[transition-state theory on r2SCAN+rVV10] F-terminated β-Ga2O3(010) (11.6 F/nm²), ligand transfer F* + AlH(CH3)2 → H* + AlF(CH3)2, which hands H to a top Ga atom (originally bonded to 3 F and 2 O), surface area of 1.37 nm² per cell (remark: this method missed its lab check on barriers; a lower path may exist; the products lie above the transition state; the surface is metastable, as it has a lower form): log10 of the rate constant (s⁻¹) from the adsorbed state at 150 °C = 6.8, log10 of the rate constant (s⁻¹) from the adsorbed state at 250 °C = 7.9, log10 of the rate constant (s⁻¹) from the adsorbed state at 350 °C = 8.7
[transition-state theory on RPBE//r2SCAN+rVV10] H-covered Si(001)-2×1, reaction Ge (second layer) + Si (top layer) → Ge (top layer) + Si (second layer) (direct exchange between the top two layers; the two bonded atoms swap places directly, with no adatom or vacancy to help), A = 2.36 nm² per surface cell (remark: not checked against measurements; a bare dimer is flat rather than buckled in some state; a higher saddle may lie on the way): log10(k/s⁻¹) at 400 °C = -10.9, log10(k/s⁻¹) at 600 °C = -5.0, log10(k/s⁻¹) at 800 °C = -1.4, log10(k/s⁻¹) at 1000 °C = 1.2
[transition-state theory on r2SCAN+rVV10] bare p(2×2) reconstruction of Ge(100), dimers buckled, reaction Hf(NMe2)3* → Hf(NMe2)2* + NMe2* (further dissociation; following Hf(NMe2)4 → Hf(NMe2)3* + NMe2*; the grafted Hf is bonded to three Ge of the surface), A = 1.28 nm² per surface cell (remark: not checked against measurements): log10[k(100 °C)/s⁻¹], starting from an intermediate = -17.8, log10[k(200 °C)/s⁻¹], starting from an intermediate = -11.6, log10[k(300 °C)/s⁻¹], starting from an intermediate = -7.5, log10[k(400 °C)/s⁻¹], starting from an intermediate = -4.7
[transition-state theory on HSE06-D3(BJ)//r2SCAN+rVV10 with a ωB97M-V cluster correction] otherwise Cl-terminated Si(001)-(2×1), reaction Ge2H6(g) → Ge2H5* + H* (dissociative adsorption) at the two atoms of one dimer (bare Si and bare Si), in-plane supercell area of 2.36 nm² (remark: r2SCAN+rVV10 missed its lab check on barriers): log10 of the rate constant (s⁻¹) for reaction from the adsorbed state at 800 °C = 11.0, log10 of the rate constant (s⁻¹) for reaction from the adsorbed state at 1000 °C = 11.3
[transition-state theory on RPBE//r2SCAN+rVV10] H-covered Ge(111), reaction Cl(g) + H* → HCl(g) (abstraction by a radical) at a surface Ge atom, 1.25 nm² cell (remark: r2SCAN+rVV10 missed its lab check on barriers): log10 of the rate constant in s⁻¹ from the adsorbed state at 300 °C = 11.1, log10 of the rate constant in s⁻¹ from the adsorbed state at 400 °C = 11.5, log10 of the rate constant in s⁻¹ from the adsorbed state at 500 °C = 11.7
[transition-state theory on RPBE//r2SCAN+rVV10] amorphous HfO2 with 6.7 F per nm², etch step *HfF5 + *O + HF(g) + HF(g) → *HfF5-F + *O-H + HF(g) (HF splitting its H-F bond over HfF5 and O, with a second HF as the proton's relay), at a site where one Hf atom starts bonded to F at 1.89, F at 2.06, F at 2.09, F at 2.15, F at 2.16, O at 1.96 Å, 1.19 nm² cell (remark: not checked against measurements; one patch of a glass that a learned potential made; one site of one small amorphous model; the barrier may be largely the molecule's release from another site; the products lie above the transition state; the surface is metastable, as it has a lower form): log10 of the rate constant (s⁻¹) from the adsorbed state at 25 °C = 6.0, log10 of the rate constant (s⁻¹) from the adsorbed state at 250 °C = 9.2, log10 of the rate constant (s⁻¹) from the adsorbed state at 600 °C = 11.0
[transition-state theory on r2SCAN+rVV10] (100) surface of copper carrying 1.0 I per nm² on the terrace, etch step *Cu + *I → CuI(g) (the Cu is an adatom, and takes I from the terrace), surface area of 1.01 nm² per cell (remark: not checked against measurements; a higher saddle may lie on the way; the products lie above the transition state): log10(k/s⁻¹) for barrier crossing at 25 °C = 8.8, log10(k/s⁻¹) for barrier crossing at 250 °C = 10.2, log10(k/s⁻¹) for barrier crossing at 600 °C = 11.0
[transition-state theory on rev-vdW-DF2//r2SCAN+rVV10] hydroxylated hexagonal La2O3(0001), with 10.0 OH per nm², reaction O-H* + O-Hf(NMe2)3* → (O)2Hf(NMe2)2* + HNMe2 (later ligand exchange; following O-H* + Hf(NMe2)4 → O-Hf(NMe2)3* + HNMe2; the grafted Hf is bonded to one O and two OH of the surface), 1.20 nm² cell (remark: r2SCAN+rVV10 missed its lab check on barriers): log10(k/s⁻¹) at 100 °C = 11.2, log10(k/s⁻¹) at 200 °C = 11.5, log10(k/s⁻¹) at 300 °C = 11.7, log10(k/s⁻¹) at 400 °C = 11.9
[transition-state theory on r2SCAN+rVV10] bare (111) facet of bixbyite-structured In2O3, ligand transfer O* + NbCl5 → O-NbCl4* + Cl*, which hands Cl to a top In atom (originally bonded to 5 O), surface area of 1.78 nm² per cell (remark: not checked against measurements; a higher saddle may lie on the way): log10 of the rate constant (s⁻¹) from the adsorbed state at 150 °C = 0.2, log10 of the rate constant (s⁻¹) from the adsorbed state at 250 °C = 2.4, log10 of the rate constant (s⁻¹) from the adsorbed state at 350 °C = 3.9
[transition-state theory on HSE06-D3(BJ)//r2SCAN+rVV10] hydroxylated α-Al2O3(0001), with 15.3 bridging OH per nm², reaction O-H* + AlBr3 → O-AlBr2* + HBr (first ligand exchange), 1.37 nm² cell (remark: r2SCAN+rVV10 missed its lab check on barriers; the products lie above the transition state): log10 of the rate constant in s⁻¹ from the adsorbed state at 100 °C = -1.6, log10 of the rate constant in s⁻¹ from the adsorbed state at 200 °C = 1.5, log10 of the rate constant in s⁻¹ from the adsorbed state at 300 °C = 3.6, log10 of the rate constant in s⁻¹ from the adsorbed state at 400 °C = 5.0
[transition-state theory on r2SCAN+rVV10] β-Si3N4(0001) terminated with 6.0 NH2 and 6.0 NH groups per nm², reaction N-BCl2* + NH3 + NH3 → N-BCl(NH2)* + NH3·HCl (co-reactant's ligand exchange; following N-H* + BCl3 → N-BCl2* + HCl; the grafted B is bonded to one NH of the surface), A = 1.50 nm² per surface cell (remark: this method missed its lab check on barriers; the products lie above the transition state): log10 of the rate constant in s⁻¹ from the adsorbed state at 100 °C = 8.5, log10 of the rate constant in s⁻¹ from the adsorbed state at 200 °C = 9.4, log10 of the rate constant in s⁻¹ from the adsorbed state at 300 °C = 10.0, log10 of the rate constant in s⁻¹ from the adsorbed state at 400 °C = 10.4
[transition-state theory on rev-vdW-DF2//r2SCAN+rVV10] OH-covered a-InGaZnO4 with 6.9 OH sites per nm², reaction O-H* + SnMe4 → O-SnMe3* + CH4 (first ligand exchange), in-plane supercell area of 1.16 nm² (remark: r2SCAN+rVV10 missed its lab check on barriers; one patch of a glass that a learned potential made): log10 of the rate constant (s⁻¹) for reaction from the adsorbed state at 100 °C = -0.3, log10 of the rate constant (s⁻¹) for reaction from the adsorbed state at 200 °C = 2.4, log10 of the rate constant (s⁻¹) for reaction from the adsorbed state at 300 °C = 4.1, log10 of the rate constant (s⁻¹) for reaction from the adsorbed state at 400 °C = 5.4